DFT results

monoclinic Y$_{5}$ScSb$_{6}$ (#12) by HSE06 hybrid DFT → calculated energy gap including spin-orbit interaction 0.00 eV
tetragonal YSc$_{2}$SnC (#123) by r2SCAN meta-GGA → unscreened Drude plasma frequency ħω_p 2.97 eV, lowest plasmon frequency 0.61 eV, interband threshold energy E$_{ib}$ 0.68 eV, transparency window width above the plasmon energy 0.06 eV, solar absorptance α$_{s}$ (opaque) 55 %, VLT (10 nm film) 28 %
tetragonal La$_{2}$Pt$_{2}$Ag (#127) by r2SCAN meta-GGA → B$_{0}$ 86 GPa
monoclinic HfP$_{2}$S$_{8}$ (#12) by r²SCAN + SOC → bandgap (r2SCAN, SOC included) 1.03 eV
BaSrAgBi (F-43m) by r²SCAN+rVV10 shifted to the HSE06 gap → α$_{dir}$(589 nm) 23 per μm, ideal solar cell efficiency η (thickness L = 0.5 μm, direct absorption) 1.8 %
monoclinic Cs$_{3}$AsO$_{3}$S (#11) by r²SCAN+rVV10 → stiffness matrix element C$_{44}$ 14.1 GPa, stiffness matrix element C$_{55}$ 14.0 GPa, stiffness matrix element C$_{66}$ 12.1 GPa, stiffness matrix element C$_{15}$ 1.4 GPa, stiffness matrix element C$_{25}$ 2.5 GPa, stiffness matrix element C$_{35}$ -1.5 GPa
Sc5In3 (P63/mcm) by r2SCAN meta-GGA → Sc 3d partial density of states at the Fermi level per eV per Sc atom 1.33, In 5s partial density of states at the Fermi level per eV per In atom 0.015, In 5p partial density of states at the Fermi level per eV per In atom 0.62
CaMgPd (P-62m) by r2SCAN meta-GGA → absolute value of eQV_zz/h at the magnesium nucleus 3.02 MHz, highest zero-field quadrupole resonance frequency of the Mg nuclei 0.833 MHz
tetragonal Ca$_{5}$AgAu$_{4}$ (#123) by r2SCAN meta-GGA → ω$_{p}$ 6.27 eV, root mean square (RMS) electron velocity on the Fermi surface 7.25 ×10⁵ m/s, resistivity–mean free path product (ρλ) 10.1 ×10⁻¹⁶ Ω m², ω$_{p}$,min 6.20 eV, ħω_p (max) 6.40 eV, resistivity–mean free path product along the best axis 10.1 ×10⁻¹⁶ Ω m²
tetragonal BaPt$_{2}$Au$_{4}$ (#139) by r2SCAN meta-GGA → CIE 1976 lightness 76, a* value 3, CIELAB b* 1, CIELAB chroma C* 3
chlorosodalite (Na$_{4}$Al$_{3}$Si$_{3}$O$_{12}$Cl) by r2SCAN meta-GGA → hull distance 0.0 meV atom⁻¹, cohesive energy of the solid 5.72 eV atom⁻¹, mass density 2.31 g/cm³; vs expt.: density 2.3 g/cm³ (sodalite)
tetragonal MgTi$_{2}$In$_{4}$ (#139) by r2SCAN meta-GGA → Ti 3d partial density of states at the Fermi level per eV per Ti atom 0.74, In 5s partial density of states at the Fermi level per eV per In atom 0.031, In 5p partial density of states at the Fermi level per eV per In atom 0.17
tetragonal MoRh$_{4}$Pt$_{4}$ (#139) by r2SCAN meta-GGA → reflectance at a wavelength of 450 nm 74 %, reflectance at a wavelength of 550 nm 76 %, reflectance at a wavelength of 633 nm 76 %, reflectance at a wavelength of 650 nm 76 %
Sr2Pd3 (Cmce) by r2SCAN meta-GGA → ε$_{2}$^inter(3 eV) 11, ε$_{2}$^inter(5 eV) 4.8
scheelite-type HfSiO4 (I41/a) by HSE06 hybrid DFT → calculated band gap E$_{g}$ 6.73 eV; vs expt.: HfSiO4 (amorphous): band gap 6.0 eV
tetragonal LaAu$_{2}$AlSi (#129) by r2SCAN meta-GGA → reflectance at a wavelength of 450 nm 49 %, reflectance at a wavelength of 550 nm 48 %, reflectance at a wavelength of 633 nm 47 %, reflectance at a wavelength of 650 nm 47 %
orthorhombic FrLi$_{2}$P (#59) by r²SCAN+rVV10 → stiffness matrix element C$_{44}$ 6.3 GPa, stiffness matrix element C$_{55}$ 7.9 GPa, stiffness matrix element C$_{66}$ 25.2 GPa
trigonal RbCr$_{2}$Cl$_{6}$ (#162) by r²SCAN+U+rVV10 shifted to the HSE06 gap → calculated offset of the absorption onset above the band gap 0.01 eV, E$_{onset}$ (direct absorption, α = 10/μm) 0.61 eV, α$_{dir}$(589 nm) 0.00 per μm, ideal solar cell efficiency η (thickness L = 0.5 μm, direct absorption) 5.2 %
orthorhombic LiIn$_{2}$GeBr$_{5}$ (#36) by r²SCAN+rVV10 → absolute value of eQV_zz/h at the germanium nucleus 15.2 MHz, highest zero-field quadrupole resonance frequency of the Ge nuclei 2.51 MHz
monoclinic LiCm$_{2}$RuO$_{6}$ (#14), 99Ru Mössbauer spectrum by r2SCAN meta-GGA → Ru IS vs. Ru metal 0.04 mm/s, eQV_zz(Ru) 0.12 mm/s, principal EFG component V$_{zz}$ at the Ru site 1.57 ×10²¹ V/m², η of the EFG at Ru 0.45
rhombohedral Cs$_{3}$Na$_{3}$PbBr$_{8}$ (#166) by r²SCAN+rVV10 shifted to the HSE06 gap → E$_{onset}$ (direct absorption, α = 1/μm) 4.79 eV, calculated offset of the absorption onset above the band gap 0.37 eV, E$_{onset}$ (direct absorption, α = 10/μm) 4.85 eV, α$_{dir}$(589 nm) 0.00 per μm, ideal solar cell efficiency η (thickness L = 0.5 μm, direct absorption) 0.0 %
orthorhombic Zr$_{3}$Cu$_{9}$Al$_{2}$ (#71) by r2SCAN meta-GGA → 4d orbital population per Zr atom (occupied states) 3.2, mean energy of the filled zirconium 4d states measured from the Fermi level -2.22 eV, 3d orbital population per Cu atom (occupied states) 9.7, mean energy of the filled copper 3d states measured from the Fermi level -3.40 eV, 3p orbital population per Al atom (occupied states) 2.7, mean energy of the filled aluminum 3p states measured from the Fermi level -3.43 eV
tetragonal ScZr$_{5}$Zn$_{4}$ (#123) by r2SCAN meta-GGA → 3d orbital population per Sc atom (occupied states) 1.8, mean energy of the filled scandium 3d states measured from the Fermi level -0.92 eV, 4d orbital population per Zr atom (occupied states) 3.4, mean energy of the filled zirconium 4d states measured from the Fermi level -1.59 eV, 3d orbital population per Zn atom (occupied states) 9.9, mean energy of the filled zinc 3d states measured from the Fermi level -7.33 eV
cubic copper cobalt sulfide (#227) by r2SCAN meta-GGA → σ$_{abs}$/V for a small spherical nanoparticle in water at λ = 400–700 nm 15 μm²/μm³, σ$_{abs}$/V for a small spherical nanoparticle in water at λ = 700–1350 nm 4.7 μm²/μm³